DFT results

When Ir-193 Mossbauer data on NiIrGa [No. 12] is calculated with DFT-r2SCAN, the nuclear quadrupole splitting of Ir is 2.19 mm/s, the electric field gradient V$_{zz}$ at Ir is 14.0 ×10²¹ V/m² and the EFG asymmetry parameter η at the Ir site is 0.26.
We ran DFT-r2SCAN on Ir-193 Mossbauer data on Y$_3$IrGa$_3$ [No. 12] and found that its nuclear quadrupole splitting of Ir is -3.36 mm/s, its electric field gradient V$_{zz}$ at Ir is -20.7 ×10²¹ V/m² and its EFG asymmetry parameter η at the Ir site is 0.57.
When Ir-193 Mossbauer data on V$_4$Ru$_3$Ir [No. 47] is calculated with DFT-r2SCAN, the nuclear quadrupole splitting of Ir is 0.74 mm/s, the electric field gradient V$_{zz}$ at Ir is 4.78 ×10²¹ V/m² and the EFG asymmetry parameter η at the Ir site is 0.18.
When Au-197 Mossbauer data on MgAg$_3$Au [No. 63] is calculated with DFT-r2SCAN, the nuclear quadrupole splitting of Au is -1.22 mm/s, the electric field gradient V$_{zz}$ at Au is -11.5 ×10²¹ V/m² and the EFG asymmetry parameter η at the Au site is 0.04.
We ran DFT-r2SCAN on Ir-193 Mossbauer data on LaIrSn$_3$ [No. 31] and found that its nuclear quadrupole splitting of Ir is -1.32 mm/s, its electric field gradient V$_{zz}$ at Ir is -7.80 ×10²¹ V/m² and its EFG asymmetry parameter η at the Ir site is 0.78.
When Au-197 Mossbauer data on BaPdAuGa$_2$ [No. 129] is calculated with DFT-r2SCAN, the nuclear quadrupole splitting of Au is -0.44 mm/s, the electric field gradient V$_{zz}$ at Au is -4.19 ×10²¹ V/m² and the EFG asymmetry parameter η at the Au site is 0.00.
We ran r²SCAN+rVV10 on Ir-193 Mossbauer data on KLiIrBr$_6$ [No. 163] and found that its nuclear quadrupole splitting of Ir is -4.06 mm/s, its electric field gradient V$_{zz}$ at Ir is -26.3 ×10²¹ V/m² and its EFG asymmetry parameter η at the Ir site is 0.08.
When Au-197 Mossbauer data on Cu$_2$Au$_4$Al [No. 139] is calculated with DFT-r2SCAN, the nuclear quadrupole splitting of Au is 1.66 mm/s, the electric field gradient V$_{zz}$ at Au is 14.7 ×10²¹ V/m² and the EFG asymmetry parameter η at the Au site is 0.60.
When Ir-193 Mossbauer data on SrLa$_2$IrO$_6$ [No. 14] is calculated with DFT-r2SCAN, the nuclear quadrupole splitting of Ir is -5.02 mm/s, the electric field gradient V$_{zz}$ at Ir is -32.1 ×10²¹ V/m² and the EFG asymmetry parameter η at the Ir site is 0.28.
When Ir-193 Mossbauer data on Ba$_2$Rh$_3$IrGe$_4$ [No. 115] is calculated with DFT-r2SCAN, the nuclear quadrupole splitting of Ir is 1.59 mm/s, the electric field gradient V$_{zz}$ at Ir is 10.3 ×10²¹ V/m² and the EFG asymmetry parameter η at the Ir site is 0.00.
When Ir-193 Mossbauer data on V$_3$RhIr$_2$ [No. 123] is calculated with DFT-r2SCAN, the nuclear quadrupole splitting of Ir is 1.26 mm/s, the electric field gradient V$_{zz}$ at Ir is 8.15 ×10²¹ V/m² and the EFG asymmetry parameter η at the Ir site is 0.00.
We ran DFT-r2SCAN on Ir-193 Mossbauer data on Rb$_3$Na$_2$IrO$_6$ [No. 12] and found that its nuclear quadrupole splitting of Ir is -1.04 mm/s, its electric field gradient V$_{zz}$ at Ir is -6.38 ×10²¹ V/m² and its EFG asymmetry parameter η at the Ir site is 0.61.
When Au-197 Mossbauer data on Rb$_4$AuO [No. 63] is calculated with r²SCAN+rVV10, the nuclear quadrupole splitting of Au is 0.28 mm/s, the electric field gradient V$_{zz}$ at Au is 2.33 ×10²¹ V/m² and the EFG asymmetry parameter η at the Au site is 0.95.
We ran DFT-r2SCAN on Au-197 Mossbauer data on PtAuZn$_4$ [No. 12] and found that its nuclear quadrupole splitting of Au is 1.60 mm/s, its electric field gradient V$_{zz}$ at Au is 15.1 ×10²¹ V/m² and its EFG asymmetry parameter η at the Au site is 0.10.
We ran DFT-r2SCAN on Sn-119 Mossbauer data on Ca$_8$Ga$_2$Sn [No. 12] and found that its nuclear quadrupole splitting of Sn is -0.70 mm/s, its electric field gradient V$_{zz}$ at Sn is 8.24 ×10²¹ V/m² and its EFG asymmetry parameter η at the Sn site is 0.43.
When the 197Au Mössbauer spectrum of Cu2AuInS4 [I-42m] is calculated with DFT-r2SCAN, the nuclear quadrupole splitting of Au is -0.27 mm/s, the electric field gradient V$_{zz}$ at Au is -2.54 ×10²¹ V/m² and the EFG asymmetry parameter η at the Au site is 0.00.
We ran DFT-r2SCAN on Au-197 Mossbauer data on Y$_2$Au$_6$In [No. 164] and found that its nuclear quadrupole splitting of Au is 0.81 mm/s, its electric field gradient V$_{zz}$ at Au is 6.71 ×10²¹ V/m² and its EFG asymmetry parameter η at the Au site is 0.94.
When the 197Au Mössbauer spectrum of BaSrPdAu [Amm2] is calculated with DFT-r2SCAN, the nuclear quadrupole splitting of Au is 2.31 mm/s, the electric field gradient V$_{zz}$ at Au is 21.5 ×10²¹ V/m² and the EFG asymmetry parameter η at the Au site is 0.26.
We ran r²SCAN+rVV10 on Ir-193 Mossbauer data on C$_{12}$H$_{18}$ClIrO [No. 2] and found that its nuclear quadrupole splitting of Ir is 4.68 mm/s, its electric field gradient V$_{zz}$ at Ir is 28.8 ×10²¹ V/m² and its EFG asymmetry parameter η at the Ir site is 0.58.
When the 193Ir Mössbauer spectrum of LiMgIrO4 [Imma] is calculated with DFT-r2SCAN, the nuclear quadrupole splitting of Ir is -0.84 mm/s, the electric field gradient V$_{zz}$ at Ir is -5.20 ×10²¹ V/m² and the EFG asymmetry parameter η at the Ir site is 0.56.
When Ir-193 Mossbauer data on BaIr$_2$GeAs [No. 107] is calculated with DFT-r2SCAN, the nuclear quadrupole splitting of Ir is 1.48 mm/s, the electric field gradient V$_{zz}$ at Ir is 9.57 ×10²¹ V/m² and the EFG asymmetry parameter η at the Ir site is 0.17.
When Ir-193 Mossbauer data on NaBi$_2$IrO$_6$ [No. 14] is calculated with DFT-r2SCAN, the nuclear quadrupole splitting of Ir is 0.59 mm/s, the electric field gradient V$_{zz}$ at Ir is 3.51 ×10²¹ V/m² and the EFG asymmetry parameter η at the Ir site is 0.76.
When Au-197 Mossbauer data on NaAc$_4$AuO$_8$ [No. 65] is calculated with DFT-r2SCAN, the nuclear quadrupole splitting of Au is 2.61 mm/s, the electric field gradient V$_{zz}$ at Au is 24.6 ×10²¹ V/m² and the EFG asymmetry parameter η at the Au site is 0.01.
We ran DFT-r2SCAN on Ir-193 Mossbauer data on IrSnAs [No. 14] and found that its nuclear quadrupole splitting of Ir is 0.47 mm/s, its electric field gradient V$_{zz}$ at Ir is 2.68 ×10²¹ V/m² and its EFG asymmetry parameter η at the Ir site is 0.98.
We ran DFT-r2SCAN on Au-197 Mossbauer data on Ag$_2$AuGe [No. 15] and found that its nuclear quadrupole splitting of Au is 1.67 mm/s, its electric field gradient V$_{zz}$ at Au is 15.7 ×10²¹ V/m² and its EFG asymmetry parameter η at the Au site is 0.01.
When Au-197 Mossbauer data on ZrAu$_2$Zn$_6$ [No. 12] is calculated with DFT-r2SCAN, the nuclear quadrupole splitting of Au is 1.54 mm/s, the electric field gradient V$_{zz}$ at Au is 13.2 ×10²¹ V/m² and the EFG asymmetry parameter η at the Au site is 0.79.
We ran DFT-r2SCAN on Ir-193 Mossbauer data on La$_5$Ir$_2$In$_2$ [No. 64] and found that its nuclear quadrupole splitting of Ir is -5.98 mm/s, its electric field gradient V$_{zz}$ at Ir is -37.0 ×10²¹ V/m² and its EFG asymmetry parameter η at the Ir site is 0.54.
When Ir-193 Mossbauer data on Ca$_2$NiIrSn$_4$ [No. 38] is calculated with DFT-r2SCAN, the nuclear quadrupole splitting of Ir is -1.77 mm/s, the electric field gradient V$_{zz}$ at Ir is -10.7 ×10²¹ V/m² and the EFG asymmetry parameter η at the Ir site is 0.68.
We ran DFT-r2SCAN on the 193Ir Mössbauer spectrum of Ba3Ir4In4 [I-43m] and found that its nuclear quadrupole splitting of Ir is -1.97 mm/s, its electric field gradient V$_{zz}$ at Ir is -12.8 ×10²¹ V/m² and its EFG asymmetry parameter η at the Ir site is 0.00.
We ran DFT-r2SCAN on Au-197 Mossbauer data on AuZn$_3$ [No. 194] and found that its nuclear quadrupole splitting of Au is -0.82 mm/s, its electric field gradient V$_{zz}$ at Au is -7.73 ×10²¹ V/m² and its EFG asymmetry parameter η at the Au site is 0.00.
We ran DFT-r2SCAN on Ir-193 Mossbauer data on Ba$_3$Rh$_2$IrO$_9$ [No. 166] and found that its nuclear quadrupole splitting of Ir is 5.45 mm/s, its electric field gradient V$_{zz}$ at Ir is 35.4 ×10²¹ V/m² and its EFG asymmetry parameter η at the Ir site is 0.00.
We ran DFT-r2SCAN on Au-197 Mossbauer data on BaMgAuZn$_2$ [No. 44] and found that its nuclear quadrupole splitting of Au is -1.99 mm/s, its electric field gradient V$_{zz}$ at Au is -16.8 ×10²¹ V/m² and its EFG asymmetry parameter η at the Au site is 0.86.